Q: What does PBEsol give for Ru₂CuZn (No. 99)?
A: The bulk modulus B_0 is 211 GPa.

Q: What does MACE-MPA-0 (machine-learned potential) give for RuNi₂Ge₄ (No. 166)?
A: The volume is 15.4 Å^3/atom.